Computed values

Sn3Pt4Pr6 (space group I4/mcm) was studied in r2SCAN meta-GGA, where its crystallographic density Dx equals 9.37 g/cm³, its energy relative to the most stable decomposition products equals 64 meV atom⁻¹ and its DOS at the Fermi level equals 0.80 per eV per atom.
Al2ZnCa2Si3 (space group P3m1) was studied in r2SCAN meta-GGA, where its crystallographic density Dx equals 2.79 g/cm³, its cohesive energy per atom equals 3.76 eV/atom and its DOS at the Fermi level equals 0.135 per eV per atom.
Within r²SCAN+rVV10, BC9N2 (space group Pm) is found to have a crystallographic density Dx of 2.25 g/cm³, an energy relative to the most stable decomposition products of 132 meV atom⁻¹, a cohesive energy per atom of 7.21 eV/atom and a DOS at the Fermi level of 0.05 per eV per atom.
CuY15Ba32O48F16 (space group Cm) was studied in r2SCAN meta-GGA, where its crystallographic density Dx equals 5.51 g/cm³.
Hf3Cu2Sn (space group Cmcm) (no spin) was studied in r2SCAN meta-GGA, where its crystallographic density Dx equals 11.31 g/cm³, its cohesive energy per atom equals 5.16 eV/atom and its DOS at the Fermi level equals 0.533 per eV per atom.
Within r²SCAN+rVV10, SnNa2Cs3P3 (space group Cmce) is found to have a crystallographic density Dx of 3.91 g/cm³, an energy relative to the most stable decomposition products of -47 meV atom⁻¹ and a cohesive energy per atom of 2.65 eV/atom.
Within r2SCAN meta-GGA, RhLaGe (space group P4/nmm) is found to have a crystallographic density Dx of 7.90 g/cm³, an energy relative to the most stable decomposition products of 56 meV atom⁻¹, a cohesive energy per atom of 5.35 eV/atom and a DOS at the Fermi level of 0.52 per eV per atom.
Within r2SCAN meta-GGA, GeSi7 (space group P63mc) is found to have a crystallographic density Dx of 2.73 g/cm³, an energy relative to the most stable decomposition products of 17 meV atom⁻¹ and a cohesive energy per atom of 4.55 eV/atom.